First-principles data

formula; system; method; remark; mean F-Ti ICOHP (added F bonded to 2 Ti) [eV]; mean F-Ti bond order ICOBI (added F bonded to 2 Ti)
initially clean anatase TiO2(101) after substitution of 2.6 O atoms per nm², each by 2 F; lateral cell area of 1.16 nm²; r2SCAN+rVV10; from a provisional projection; -3.25; 0.40